Computed values

1. monoclinic hafnia (P2_1/c, no. 14), Mn_Hf center: r2SCAN μ_Mn in the PAW sphere at defect charge state q = -1 3.75 μB, μ_Mn in the PAW sphere at defect charge state q = -2 4.52 μB